Computed values

Task: estimate the isotropic Eliashberg theory in r2SCAN result for CuNbTi [No. 129] (spin-orbit: if heavy).
Answer: isotropic Eliashberg Tc 4.4 K

Q: What does isotropic Eliashberg theory in r2SCAN give for LiO3Sc2 [No. 71] (spin-orbit: if heavy)?
A: The isotropic Eliashberg Tc is 1.0 K.

Task: estimate the isotropic Eliashberg theory in PBEsol result for C4OTa3Zr2 [No. 166].
Answer: isotropic Eliashberg Tc 11.6 K

Task: estimate the isotropic Eliashberg theory in r2SCAN result for CuGe3La [No. 107].
Answer: isotropic Eliashberg Tc 1.8 K

Task: estimate the isotropic Eliashberg theory in r2SCAN result for Mn5Si3-type Si3Zr5.
Answer: isotropic Eliashberg Tc 0.0 K

Q: What does isotropic Eliashberg theory in r2SCAN give for Cu2ZnS6 [Pnnm] (spin-orbit: if heavy)?
A: The isotropic Eliashberg Tc is 0.0 K.

Q: What does isotropic Eliashberg theory in r2SCAN give for C3N2Nb3ScZr [No. 160] (spin-orbit: if heavy)?
A: The isotropic Eliashberg Tc is 14.9 K.

Task: estimate the isotropic Eliashberg theory in r2SCAN result for Al7Ti [No. 129] (spin-orbit: if heavy).
Answer: isotropic Eliashberg Tc 0.1 K

Q: What does Eliashberg theory (on r2SCAN's linear response, with PBEsol's spin-orbit correction) give for YCI [C2/m] (spin-orbit: if heavy)?
A: The isotropic Eliashberg Tc is 10.8 K, the anisotropic Eliashberg Tc (r2SCAN, with any spin-orbit correction) is 11.4 K, the electron-phonon coupling strength is 0.97, the logarithmic moment ω_log of the Eliashberg spectral function at the r2SCAN level, after any spin-orbit correction is 18.1 meV, the Sommerfeld constant from r2SCAN with any spin-orbit coupling correction included is 4.96 mJ/(mol K²) and the intrinsic London penetration depth from r²SCAN, with any correction for spin-orbit coupling is 104 nm.
When it is measured, the superconducting temperature is 10 K.

Task: estimate the isotropic Eliashberg theory in PBEsol result for AsPdZn [No. 216].
Answer: isotropic Eliashberg Tc 4.7 K

Q: What does isotropic Eliashberg theory in PBEsol give for La3Mg [No. 123]?
A: The isotropic Eliashberg Tc is 7.3 K.

Task: estimate the isotropic Eliashberg theory in r2SCAN result for C6TiV5 [No. 12].
Answer: isotropic Eliashberg Tc 14.7 K

Q: What does isotropic Eliashberg theory in r2SCAN give for MoSc2Tc3 [No. 194]?
A: The isotropic Eliashberg Tc is 4.5 K.

Task: estimate the Eliashberg theory (on r2SCAN's linear response, with PBEsol's spin-orbit correction) result for N3TaTi4 [No. 166] (spin-orbit: if heavy).
Answer: isotropic Eliashberg Tc 0.4 K, anisotropic Eliashberg Tc (r2SCAN, with any spin-orbit correction) 0.4 K, electron-phonon coupling strength 0.40, logarithmic moment ω_log of the Eliashberg spectral function at the r2SCAN level, after any spin-orbit correction 24.1 meV, Sommerfeld constant from r2SCAN with any spin-orbit coupling correction included 9.82 mJ/(mol K²) and intrinsic London penetration depth from r²SCAN, with any correction for spin-orbit coupling 68 nm

Task: estimate the Eliashberg theory (on r2SCAN's linear response, with PBEsol's spin-orbit correction) result for C3Ta2W [No. 194] (spin-orbit: if heavy).
Answer: isotropic Eliashberg Tc 4.0 K, anisotropic Eliashberg Tc (r2SCAN, with any spin-orbit correction) 4.4 K, electron-phonon coupling strength 0.63, logarithmic moment ω_log of the Eliashberg spectral function at the r2SCAN level, after any spin-orbit correction 21.9 meV, Sommerfeld constant from r2SCAN with any spin-orbit coupling correction included 5.39 mJ/(mol K²) and intrinsic London penetration depth from r²SCAN, with any correction for spin-orbit coupling 71 nm

Q: What does Eliashberg theory (on r2SCAN's linear response, with PBEsol's spin-orbit correction) give for AuInNb8 [No. 65] (spin-orbit: if heavy)?
A: The isotropic Eliashberg Tc is 7.5 K, the anisotropic Eliashberg Tc (r2SCAN, with any spin-orbit correction) is 7.9 K, the electron-phonon coupling strength is 1.02, the logarithmic moment ω_log of the Eliashberg spectral function at the r2SCAN level, after any spin-orbit correction is 11.0 meV, the Sommerfeld constant from r2SCAN with any spin-orbit coupling correction included is 50.59 mJ/(mol K²) and the intrinsic London penetration depth from r²SCAN, with any correction for spin-orbit coupling is 69 nm.

Q: What does isotropic Eliashberg theory in r2SCAN give for La2OSi [No. 129] (spin-orbit: if heavy)?
A: The isotropic Eliashberg Tc is 0.0 K.

Q: What does isotropic Eliashberg theory in r2SCAN give for B6C6LiMgNa2 [No. 8]?
A: The isotropic Eliashberg Tc is 31.4 K.

Task: estimate the isotropic Eliashberg theory in r2SCAN result for AlB2-type B2Ta.
Answer: isotropic Eliashberg Tc 14.8 K

Task: estimate the isotropic Eliashberg theory in r2SCAN result for Ni3InN [Pm-3m] (spin-orbit: if heavy).
Answer: isotropic Eliashberg Tc 0.0 K

Task: estimate the isotropic Eliashberg theory in r2SCAN result for C3Nb2Zr [No. 194].
Answer: isotropic Eliashberg Tc 5.4 K

Task: estimate the isotropic Eliashberg theory in r2SCAN result for full-Heusler LuNi2Sn.
Answer: isotropic Eliashberg Tc 1.5 K

Q: What does isotropic Eliashberg theory in PBEsol give for B2Nb3Ti2 [No. 59]?
A: The isotropic Eliashberg Tc is 6.4 K.

Task: estimate the isotropic Eliashberg theory in r2SCAN result for N5Zr6 [No. 166].
Answer: isotropic Eliashberg Tc 4.8 K

Task: estimate the isotropic Eliashberg theory in r2SCAN result for BMo [No. 11] (spin-orbit: if heavy).
Answer: isotropic Eliashberg Tc 13.4 K

Q: What does isotropic Eliashberg theory in r2SCAN give for Mo2Tc [I4/mmm]?
A: The isotropic Eliashberg Tc is 16.3 K.

Q: What does Eliashberg theory (on r2SCAN's linear response, with PBEsol's spin-orbit correction) give for In2SnTe3 [No. 71] (spin-orbit: if heavy)?
A: The isotropic Eliashberg Tc is 5.7 K, the anisotropic Eliashberg Tc (r2SCAN, with any spin-orbit correction) is 5.9 K, the electron-phonon coupling strength is 1.01, the logarithmic moment ω_log of the Eliashberg spectral function at the r2SCAN level, after any spin-orbit correction is 8.1 meV, the Sommerfeld constant from r2SCAN with any spin-orbit coupling correction included is 14.58 mJ/(mol K²) and the intrinsic London penetration depth from r²SCAN, with any correction for spin-orbit coupling is 59 nm.

Q: What does Eliashberg theory (on r2SCAN's linear response, with PBEsol's spin-orbit correction) give for La2OSn [No. 129] (spin-orbit: if heavy)?
A: The isotropic Eliashberg Tc is 0.0 K, the anisotropic Eliashberg Tc (r2SCAN, with any spin-orbit correction) is 0.3 K, the electron-phonon coupling strength is 0.34, the logarithmic moment ω_log of the Eliashberg spectral function at the r2SCAN level, after any spin-orbit correction is 15.2 meV, the Sommerfeld constant from r2SCAN with any spin-orbit coupling correction included is 3.46 mJ/(mol K²) and the r2SCAN λ⟨ω²⟩ with spin-orbit correction where applied is 159 meV².

Task: estimate the isotropic Eliashberg theory in r2SCAN result for Al2OTi3 [No. 213].
Answer: isotropic Eliashberg Tc 0.0 K

Q: What does isotropic Eliashberg theory in r2SCAN give for C49 Ge2Ti (spin-orbit: if heavy)?
A: The isotropic Eliashberg Tc is 0.0 K.

Q: What does isotropic Eliashberg theory in r2SCAN give for Nb2InN [P63/mmc] (spin-orbit: if heavy)?
A: The isotropic Eliashberg Tc is 10.7 K.

Task: estimate the isotropic Eliashberg theory in r2SCAN result for C3Nb4O2 [No. 12].
Answer: isotropic Eliashberg Tc 4.2 K